[GGA-PBE] MoReSe₄, 2D sheet, on the lattice of MoReS4: electron work function = 4.18 eV
[DFT-LDA] Al₂GeO₆Pb (P-3m1): density of electronic states g(E) within roughly 0.2 eV on either side of the Fermi level = 0.114 states/eV per atom